At the HSE06-D3(BJ)//r²SCAN+rVV10 level, the reaction Zn-O-H* + TiCl4 → Zn-O-TiCl3* + HCl (next cycle's ligand exchange; following O-H* + ZnMe2 → O-ZnMe* + CH4 and then O-ZnMe* + H2O → O-Zn(OH)* + CH4; the grafted Zn is bonded to one O and one OH of the surface) on hydroxylated α-cristobalite SiO2(101) (single silanols, 4.9 OH/nm²) (A_cell = 1.63 nm²) (remark: r2SCAN+rVV10 missed its lab check on barriers; other bonds change too) shows an Ea from the initial state of the path of 1.00 eV, an E(TS) − E(separated reactants) of -0.70 eV, a ΔE‡_rev (adsorbed products → TS) of 0.18 eV and an overall barrier Eb (biggest climb from any state to a downstream state, up to and including desorption) of 1.12 eV.
According to rev-vdW-DF2, the band of the bend of OH bonded to Mo (mixed with the Hf-O stretch of O bonded to Hf and Mo; one mode per cell) at the reacting site after the step O-MoO2Cl* + H2O → O-MoO2(OH)* + HCl (earlier: MoO2Cl2 binds at O-H and loses Cl as HCl) on hydroxylated monoclinic HfO2(-111), with 2.3 terminal OH and 2.3 bridging OH per nm² (1.3 nm² cell) (remark: not checked against measurements; the product may have lower forms) has a surface-normal component of the infrared intensity per cell of 130 km/mol.